DFT results

| formula | system | theory | remark | result |
|---|---|---|---|---|
| abstraction reaction RuCl4 + H → RuCl3 + HCl in the gas phase | - | transition-state theory with Eckart tunneling on r2SCAN-D4//ωB97X-D3(BJ) | not checked against measurements; in ωB97M-V at 300 °C it's limited by collisions, so only an upper bound; a ground state's spin is unsure; needs a change of spin, so may be far slower; a far lower saddle may exist; overstated, as the saddle lies below the reactants | log10 k at 100 °C (quartet path, high-pressure limit, k in cm³ molecule⁻¹ s⁻¹) -8.7; log10 k at 200 °C (quartet path, high-pressure limit, k in cm³ molecule⁻¹ s⁻¹) -8.6; log10 k at 300 °C (quartet path, high-pressure limit, k in cm³ molecule⁻¹ s⁻¹) -8.6; log10 k at 400 °C (quartet path, high-pressure limit, k in cm³ molecule⁻¹ s⁻¹) -8.5 |
| the gas-phase abstraction WOF4 + H → WOF3 + HF | - | transition-state theory with Eckart tunneling on ωB97M-V//ωB97X-D3(BJ) | not checked against measurements; strong spin-orbit coupling is left out | log10 of the bimolecular rate constant in cm³/(molecule·s) at 100 °C (high-pressure limit) -18.9; log10 of the bimolecular rate constant in cm³/(molecule·s) at 200 °C (high-pressure limit) -17.6; log10 of the bimolecular rate constant in cm³/(molecule·s) at 300 °C (high-pressure limit) -16.5; log10 of the bimolecular rate constant in cm³/(molecule·s) at 400 °C (high-pressure limit) -15.6 |
| gas-phase formation of Ru(SiH3)Cl(CO)3 and HCl from RuCl2(CO)3 and SiH4 by silylation | - | transition-state theory with Eckart tunneling on ωB97M-V//ωB97X-D3(BJ) | not checked against measurements | log10 of the bimolecular rate constant in cm³/(molecule·s) at 100 °C (high-pressure limit) -13.8; log10 of the bimolecular rate constant in cm³/(molecule·s) at 200 °C (high-pressure limit) -13.7; log10 of the bimolecular rate constant in cm³/(molecule·s) at 300 °C (high-pressure limit) -13.6; log10 of the bimolecular rate constant in cm³/(molecule·s) at 400 °C (high-pressure limit) -13.4 |
| the gas-phase oxidative addition Co(CO)3 + N2H4 → Co(NH2)2(CO)3 | - | transition-state theory with Eckart tunneling on CCSD(T)//ωB97X-D3(BJ) | the same calculation in ωB97M-V missed its lab check on rates; a large T1 diagnostic; may be far slower at low pressure; its basis overbinds saddles with such heavy atoms, so the barrier is probably too low | log10 of the bimolecular rate constant in cm³/(molecule·s) at 100 °C (high-pressure limit) -19.8; log10 of the bimolecular rate constant in cm³/(molecule·s) at 200 °C (high-pressure limit) -18.9; log10 of the bimolecular rate constant in cm³/(molecule·s) at 300 °C (high-pressure limit) -18.2; log10 of the bimolecular rate constant in cm³/(molecule·s) at 400 °C (high-pressure limit) -17.6 |
| gas-phase oxidative addition Rh(hfac)(CO) + NH3 → RhH(hfac)(NH2)(CO) | hfac: hexafluoroacetylacetonate | transition-state theory with Eckart tunneling on r2SCAN-D4//ωB97X-D3(BJ) | the same calculation in ωB97M-V missed its lab check on rates; may be far slower at low pressure; the pair may be trapped as a complex | log10 of the bimolecular rate constant in cm³/(molecule·s) at 100 °C (high-pressure limit) -9.6; log10 of the bimolecular rate constant in cm³/(molecule·s) at 200 °C (high-pressure limit) -10.4; log10 of the bimolecular rate constant in cm³/(molecule·s) at 300 °C (high-pressure limit) -11.0; log10 of the bimolecular rate constant in cm³/(molecule·s) at 400 °C (high-pressure limit) -11.4 |
| TiBr4 + SiCl4 → TiBr3Cl + SiBrCl3 (gas-phase ligand exchange) | - | transition-state theory with Eckart tunneling on ωB97M-V//ωB97X-D3(BJ) | not checked against measurements | log10 of the bimolecular rate constant in cm³/(molecule·s) at 100 °C (high-pressure limit) -32.9; log10 of the bimolecular rate constant in cm³/(molecule·s) at 200 °C (high-pressure limit) -29.0; log10 of the bimolecular rate constant in cm³/(molecule·s) at 300 °C (high-pressure limit) -26.4; log10 of the bimolecular rate constant in cm³/(molecule·s) at 400 °C (high-pressure limit) -24.6 |
| GeCl4 + BH3 → GeHCl3 + BH2Cl (gas-phase ligand exchange) | - | transition-state theory with Eckart tunneling on CCSD(T)//ωB97X-D3(BJ) | not checked against measurements; its basis overbinds saddles with such heavy atoms, so the barrier is probably too low | log10 of the bimolecular rate constant in cm³/(molecule·s) at 100 °C (high-pressure limit) -20.7; log10 of the bimolecular rate constant in cm³/(molecule·s) at 200 °C (high-pressure limit) -19.0; log10 of the bimolecular rate constant in cm³/(molecule·s) at 300 °C (high-pressure limit) -17.9; log10 of the bimolecular rate constant in cm³/(molecule·s) at 400 °C (high-pressure limit) -17.1 |
| gas-phase abstraction Ru(dmbd)(CO)3 + H → Ru(CH3C(CH2)C(CH2)CH2)(CO)3 + H2 | dmbd: 2,3-dimethylbutadiene | transition-state theory with Eckart tunneling on r2SCAN-D4//ωB97X-D3(BJ) | not checked against measurements | log10 of the bimolecular rate constant in cm³/(molecule·s) at 100 °C (high-pressure limit) -11.4; log10 of the bimolecular rate constant in cm³/(molecule·s) at 200 °C (high-pressure limit) -11.2; log10 of the bimolecular rate constant in cm³/(molecule·s) at 300 °C (high-pressure limit) -11.1; log10 of the bimolecular rate constant in cm³/(molecule·s) at 400 °C (high-pressure limit) -11.0 |
| BBr3 + SiH2Cl2 → BBr2Cl + SiH2BrCl (gas-phase ligand exchange) | - | transition-state theory with Eckart tunneling on CCSD(T)//ωB97X-D3(BJ) | not checked against measurements; its basis overbinds saddles with such heavy atoms, so the barrier is probably too low | log10 of the bimolecular rate constant in cm³/(molecule·s) at 100 °C (high-pressure limit) -31.0; log10 of the bimolecular rate constant in cm³/(molecule·s) at 200 °C (high-pressure limit) -27.6; log10 of the bimolecular rate constant in cm³/(molecule·s) at 300 °C (high-pressure limit) -25.3; log10 of the bimolecular rate constant in cm³/(molecule·s) at 400 °C (high-pressure limit) -23.7 |
| gas-phase oxidative addition Pt(CH3)2(cod) + SiH2Cl2 → PtH(SiHCl2)(CH3)2(cod) | cod: 1,5-cyclooctadiene | transition-state theory with Eckart tunneling on r2SCAN-D4//ωB97X-D3(BJ) | the same calculation in ωB97M-V missed its lab check on rates; may be far slower at low pressure | log10 of the bimolecular rate constant in cm³/(molecule·s) at 100 °C (high-pressure limit) -22.9; log10 of the bimolecular rate constant in cm³/(molecule·s) at 200 °C (high-pressure limit) -21.5; log10 of the bimolecular rate constant in cm³/(molecule·s) at 300 °C (high-pressure limit) -20.5; log10 of the bimolecular rate constant in cm³/(molecule·s) at 400 °C (high-pressure limit) -19.8 |
| MoOF4 + Al(CH3)3 → MoO(CH3)F3 + Al(CH3)2F (gas-phase ligand exchange) | - | transition-state theory with Eckart tunneling on PBE0-D3(BJ)//ωB97X-D3(BJ) | not checked against measurements; overstated, as the saddle lies below the reactants | log10 of the bimolecular rate constant in cm³/(molecule·s) at 100 °C (high-pressure limit) -9.5; log10 of the bimolecular rate constant in cm³/(molecule·s) at 200 °C (high-pressure limit) -9.7; log10 of the bimolecular rate constant in cm³/(molecule·s) at 300 °C (high-pressure limit) -10.4; log10 of the bimolecular rate constant in cm³/(molecule·s) at 400 °C (high-pressure limit) -10.9 |
| gas-phase formation of SiHCl2OCHO and H2 from SiH2Cl2 and HCOOH by protonolysis | - | transition-state theory with Eckart tunneling on CCSD(T)//ωB97X-D3(BJ) | the same calculation in ωB97M-V missed its lab check on rates | log10 of the bimolecular rate constant in cm³/(molecule·s) at 100 °C (high-pressure limit) -28.4; log10 of the bimolecular rate constant in cm³/(molecule·s) at 200 °C (high-pressure limit) -25.5; log10 of the bimolecular rate constant in cm³/(molecule·s) at 300 °C (high-pressure limit) -23.7; log10 of the bimolecular rate constant in cm³/(molecule·s) at 400 °C (high-pressure limit) -22.3 |
| the gas-phase reaction Hf(CH3)2Cp2 + HOSiH2OSiH2OH → Hf(OSiH2OSiH2OH)(CH3)Cp2 + CH4 | path: proton relay through the neighboring OH; second reactant: a molecular model of a pair of neighbouring silanols; surface modeled: silica | transition-state theory with Eckart tunneling on r2SCAN-D4//ωB97X-D3(BJ) | not checked against measurements; the direct proton transfer may be lower | log10 of the bimolecular rate constant in cm³/(molecule·s) at 100 °C (high-pressure limit) -18.0; log10 of the bimolecular rate constant in cm³/(molecule·s) at 200 °C (high-pressure limit) -17.9; log10 of the bimolecular rate constant in cm³/(molecule·s) at 300 °C (high-pressure limit) -17.9; log10 of the bimolecular rate constant in cm³/(molecule·s) at 400 °C (high-pressure limit) -17.8 |
| the gas-phase ligand exchange Ga(CH3)3 + SiH(CH3)3 → GaH(CH3)2 + Si(CH3)4 | - | transition-state theory with Eckart tunneling on PW6B95-D3(BJ)//ωB97X-D3(BJ) | not checked against measurements | log10 of the bimolecular rate constant in cm³/(molecule·s) at 100 °C (high-pressure limit) -31.9; log10 of the bimolecular rate constant in cm³/(molecule·s) at 200 °C (high-pressure limit) -28.4; log10 of the bimolecular rate constant in cm³/(molecule·s) at 300 °C (high-pressure limit) -26.1; log10 of the bimolecular rate constant in cm³/(molecule·s) at 400 °C (high-pressure limit) -24.5 |
| the gas-phase ligand exchange Ni(CH2CHCH2)Cp + SiH2Cl2 → NiHCp + SiHCl2CH2CHCH2 | - | transition-state theory with Eckart tunneling on PBE0-D3(BJ)//ωB97X-D3(BJ) | not checked against measurements; needs a change of spin, so may be far slower | decadic logarithm of the infinite-pressure rate coefficient in cm³ s⁻¹ molecule⁻¹ for the triplet route at 100 °C -23.8; decadic logarithm of the infinite-pressure rate coefficient in cm³ s⁻¹ molecule⁻¹ for the triplet route at 200 °C -22.0; decadic logarithm of the infinite-pressure rate coefficient in cm³ s⁻¹ molecule⁻¹ for the triplet route at 300 °C -20.7; decadic logarithm of the infinite-pressure rate coefficient in cm³ s⁻¹ molecule⁻¹ for the triplet route at 400 °C -19.8 |
| gas-phase protolysis Ru(C2H5)Cp(CO)2 + CH3OH → Ru(C2H5)(CH3O)(CO)2 + CpH | - | transition-state theory with Eckart tunneling on r2SCAN-D4//ωB97X-D3(BJ) | the same calculation in ωB97M-V missed its lab check on rates; part of the path wasn't followed, so the barrier may be higher | log10 of the bimolecular rate constant in cm³/(molecule·s) at 100 °C (high-pressure limit) -29.6; log10 of the bimolecular rate constant in cm³/(molecule·s) at 200 °C (high-pressure limit) -26.4; log10 of the bimolecular rate constant in cm³/(molecule·s) at 300 °C (high-pressure limit) -24.4; log10 of the bimolecular rate constant in cm³/(molecule·s) at 400 °C (high-pressure limit) -22.9 |
| gas-phase formation of Ga(C2H5)2Cl and C2H6 from Ga(C2H5)3 and HCl by protonolysis | - | transition-state theory with Eckart tunneling on CCSD(T)//ωB97X-D3(BJ) | the same calculation in ωB97M-V missed its lab check on rates; its basis overbinds saddles with such heavy atoms, so the barrier is probably too low | log10 of the bimolecular rate constant in cm³/(molecule·s) at 100 °C (high-pressure limit) -15.5; log10 of the bimolecular rate constant in cm³/(molecule·s) at 200 °C (high-pressure limit) -15.0; log10 of the bimolecular rate constant in cm³/(molecule·s) at 300 °C (high-pressure limit) -14.6; log10 of the bimolecular rate constant in cm³/(molecule·s) at 400 °C (high-pressure limit) -14.4 |
| gas-phase silylation Cu(acac)2 + Si2H6 → Cu(SiH3)(acac) + SiH3OC(CH3)(CHC(CH3)(O)) | acac: acetylacetonate | transition-state theory with Eckart tunneling on PW6B95-D3(BJ)//ωB97X-D3(BJ) | not checked against measurements | log10 of the bimolecular rate constant in cm³/(molecule·s) at 100 °C (high-pressure limit) -30.6; log10 of the bimolecular rate constant in cm³/(molecule·s) at 200 °C (high-pressure limit) -27.2; log10 of the bimolecular rate constant in cm³/(molecule·s) at 300 °C (high-pressure limit) -24.9; log10 of the bimolecular rate constant in cm³/(molecule·s) at 400 °C (high-pressure limit) -23.3 |
| Ta(CH3)3Cl2 + AlH3 → TaH(CH3)2Cl2 + AlH2(CH3) (gas-phase ligand exchange) | - | transition-state theory with Eckart tunneling on PW6B95-D3(BJ)//ωB97X-D3(BJ) | not checked against measurements; one step's saddle wasn't found in DFT; overstated, as the saddle lies below the reactants | log10 of the bimolecular rate constant in cm³/(molecule·s) at 100 °C (high-pressure limit) -9.4; log10 of the bimolecular rate constant in cm³/(molecule·s) at 200 °C (high-pressure limit) -9.4; log10 of the bimolecular rate constant in cm³/(molecule·s) at 300 °C (high-pressure limit) -9.6; log10 of the bimolecular rate constant in cm³/(molecule·s) at 400 °C (high-pressure limit) -10.0 |
| the gas-phase oxidative addition RhCp(CO) + CH3OH → RhH(CH3O)Cp(CO) | - | transition-state theory with Eckart tunneling on ωB97M-V//ωB97X-D3(BJ) | this method missed its lab check on rates; may be far slower at low pressure | log10 of the bimolecular rate constant in cm³/(molecule·s) at 100 °C (high-pressure limit) -16.8; log10 of the bimolecular rate constant in cm³/(molecule·s) at 200 °C (high-pressure limit) -16.5; log10 of the bimolecular rate constant in cm³/(molecule·s) at 300 °C (high-pressure limit) -16.2; log10 of the bimolecular rate constant in cm³/(molecule·s) at 400 °C (high-pressure limit) -16.0 |
| the gas-phase ligand exchange SiCl4 + SiH2Cl2 → SiHCl3 + SiHCl3 | - | transition-state theory with Eckart tunneling on r2SCAN-D4//ωB97X-D3(BJ) | not checked against measurements | log10 of the bimolecular rate constant in cm³/(molecule·s) at 100 °C (high-pressure limit) -38.9; log10 of the bimolecular rate constant in cm³/(molecule·s) at 200 °C (high-pressure limit) -33.8; log10 of the bimolecular rate constant in cm³/(molecule·s) at 300 °C (high-pressure limit) -30.5; log10 of the bimolecular rate constant in cm³/(molecule·s) at 400 °C (high-pressure limit) -28.1 |
| gas-phase formation of Zn(NH2NH)(C2H5) and C2H6 from Zn(C2H5)2 and N2H4 by protonolysis | - | transition-state theory with Eckart tunneling on ωB97M-V//ωB97X-D3(BJ) | this method missed its lab check on rates | log10 of the bimolecular rate constant in cm³/(molecule·s) at 100 °C (high-pressure limit) -27.4; log10 of the bimolecular rate constant in cm³/(molecule·s) at 200 °C (high-pressure limit) -24.9; log10 of the bimolecular rate constant in cm³/(molecule·s) at 300 °C (high-pressure limit) -23.1; log10 of the bimolecular rate constant in cm³/(molecule·s) at 400 °C (high-pressure limit) -21.7 |
| gas-phase reaction MoH2Cp2 + cyclo[OSiH2OSiH2OSiH2] → MoH(OSiH2OSiH2OSiH3)Cp2 | second reactant: a molecular model of a siloxane ring of three Si; surface modeled: silica | transition-state theory with Eckart tunneling on PW6B95-D3(BJ)//ωB97X-D3(BJ) | not checked against measurements; part of the path wasn't followed, so the barrier may be higher | log10 of the bimolecular rate constant in cm³/(molecule·s) at 100 °C (high-pressure limit) -41.1; log10 of the bimolecular rate constant in cm³/(molecule·s) at 200 °C (high-pressure limit) -35.6; log10 of the bimolecular rate constant in cm³/(molecule·s) at 300 °C (high-pressure limit) -32.0; log10 of the bimolecular rate constant in cm³/(molecule·s) at 400 °C (high-pressure limit) -29.4 |
| insertion SiBr4(g) + SiCl2(g) → SiBr3SiBrCl2(g) | - | transition-state theory with Eckart tunneling on ωB97M-V//ωB97X-D3(BJ) | this method missed its lab check on rates; may be far slower at low pressure | log10 of the bimolecular rate constant in cm³/(molecule·s) at 100 °C (high-pressure limit) -21.5; log10 of the bimolecular rate constant in cm³/(molecule·s) at 200 °C (high-pressure limit) -20.1; log10 of the bimolecular rate constant in cm³/(molecule·s) at 300 °C (high-pressure limit) -19.2; log10 of the bimolecular rate constant in cm³/(molecule·s) at 400 °C (high-pressure limit) -18.5 |
| the gas-phase reaction NH3 + SiH(OSiH3)3 → H2 + Si(NH2)(OSiH3)3 | second reactant: a molecular model of a hydride; surface modeled: silica | transition-state theory with Eckart tunneling on PBE0-D3(BJ)//ωB97X-D3(BJ) | not checked against measurements | log10 of the bimolecular rate constant in cm³/(molecule·s) at 100 °C (high-pressure limit) -31.9; log10 of the bimolecular rate constant in cm³/(molecule·s) at 200 °C (high-pressure limit) -28.1; log10 of the bimolecular rate constant in cm³/(molecule·s) at 300 °C (high-pressure limit) -25.5; log10 of the bimolecular rate constant in cm³/(molecule·s) at 400 °C (high-pressure limit) -23.7 |
| gas-phase ligand exchange Ir(EtCp)(chd) + Al(CH3)3 → Ir(CH3)(chd) + Al(EtCp)(CH3)2 | chd: 1,3-cyclohexadiene | transition-state theory with Eckart tunneling on r2SCAN-D4//ωB97X-D3(BJ) | not checked against measurements; in ωB97M-V at 300 °C it's limited by the products' separation, so only an upper bound | log10 of the bimolecular rate constant in cm³/(molecule·s) at 100 °C (high-pressure limit) -31.3; log10 of the bimolecular rate constant in cm³/(molecule·s) at 200 °C (high-pressure limit) -26.4; log10 of the bimolecular rate constant in cm³/(molecule·s) at 300 °C (high-pressure limit) -23.9; log10 of the bimolecular rate constant in cm³/(molecule·s) at 400 °C (high-pressure limit) -22.7 |
| gas-phase formation of MoO(SiCl3)Cl3 and HCl from MoOCl4 and SiHCl3 by silylation | - | transition-state theory with Eckart tunneling on ωB97M-V//ωB97X-D3(BJ) (ωB97X-V for some structures) | not checked against measurements | log10 of the bimolecular rate constant in cm³/(molecule·s) at 100 °C (high-pressure limit) -34.8; log10 of the bimolecular rate constant in cm³/(molecule·s) at 200 °C (high-pressure limit) -30.6; log10 of the bimolecular rate constant in cm³/(molecule·s) at 300 °C (high-pressure limit) -27.9; log10 of the bimolecular rate constant in cm³/(molecule·s) at 400 °C (high-pressure limit) -25.9 |
| gas-phase abstraction reaction of MoO2Br2 with CH3 to give MoO2Br and CH3Br | - | transition-state theory with Eckart tunneling on ωB97M-V//ωB97X-D3(BJ) | not checked against measurements | log10 of the bimolecular rate constant in cm³/(molecule·s) at 100 °C (high-pressure limit) -19.4; log10 of the bimolecular rate constant in cm³/(molecule·s) at 200 °C (high-pressure limit) -18.1; log10 of the bimolecular rate constant in cm³/(molecule·s) at 300 °C (high-pressure limit) -17.2; log10 of the bimolecular rate constant in cm³/(molecule·s) at 400 °C (high-pressure limit) -16.5 |
| gas-phase reaction Hf(CH3O)(MeCp)2(CH3) + C6H5OH → Hf(OC6H5)(CH3O)(MeCp)2 + CH4 | second reactant: a molecular model of a phenolic hydroxyl; surface modeled: an oxidised carbon mask, or a resist | transition-state theory with Eckart tunneling on PW6B95-D3(BJ)//ωB97X-D3(BJ) | not checked against measurements | log10 of the bimolecular rate constant in cm³/(molecule·s) at 100 °C (high-pressure limit) -20.3; log10 of the bimolecular rate constant in cm³/(molecule·s) at 200 °C (high-pressure limit) -19.6; log10 of the bimolecular rate constant in cm³/(molecule·s) at 300 °C (high-pressure limit) -19.0; log10 of the bimolecular rate constant in cm³/(molecule·s) at 400 °C (high-pressure limit) -18.6 |
| gas-phase oxidative addition RhCp(CO) + CH3CH2I → Rh(C2H5)CpI(CO) | - | transition-state theory with Eckart tunneling on ωB97M-V//ωB97X-D3(BJ) | this method missed its lab check on rates; overstated, as the saddle lies below the reactants; may be far slower at low pressure; backside and radical paths weren't searched | log10 of the bimolecular rate constant in cm³/(molecule·s) at 100 °C (high-pressure limit) -13.9; log10 of the bimolecular rate constant in cm³/(molecule·s) at 200 °C (high-pressure limit) -14.2; log10 of the bimolecular rate constant in cm³/(molecule·s) at 300 °C (high-pressure limit) -14.4; log10 of the bimolecular rate constant in cm³/(molecule·s) at 400 °C (high-pressure limit) -14.5 |
| vapor-phase conversion of NbCl5 to Nb(N(CH3)2)Cl4 by ligand exchange with SiH3N(CH3)2 (byproduct SiH3Cl) | - | transition-state theory with Eckart tunneling on PBE0-D3(BJ)//ωB97X-D3(BJ) | not checked against measurements | log10 of the bimolecular rate constant in cm³/(molecule·s) at 100 °C (high-pressure limit) -19.0; log10 of the bimolecular rate constant in cm³/(molecule·s) at 200 °C (high-pressure limit) -18.4; log10 of the bimolecular rate constant in cm³/(molecule·s) at 300 °C (high-pressure limit) -18.0; log10 of the bimolecular rate constant in cm³/(molecule·s) at 400 °C (high-pressure limit) -17.6 |
| the gas-phase reaction Hf(CH3)2Cp2 + SiH3OH → Hf(OSiH3)(CH3)2Cp + CpH | second reactant: a molecular model of a lone silanol, in its smallest model; surface modeled: silica | transition-state theory with Eckart tunneling on PBE0-D3(BJ)//ωB97X-D3(BJ) | not checked against measurements; part of the path wasn't followed, so the barrier may be higher | log10 of the bimolecular rate constant in cm³/(molecule·s) at 100 °C (high-pressure limit) -23.6; log10 of the bimolecular rate constant in cm³/(molecule·s) at 200 °C (high-pressure limit) -21.8; log10 of the bimolecular rate constant in cm³/(molecule·s) at 300 °C (high-pressure limit) -20.7; log10 of the bimolecular rate constant in cm³/(molecule·s) at 400 °C (high-pressure limit) -19.8 |